With r2SCAN meta-GGA, we obtain for the (100) surface of Fe2La3B2N3 (space group I4/mmm) (film 5.5 angstroms in thickness) an E_vac − E_F of 2.8 eV.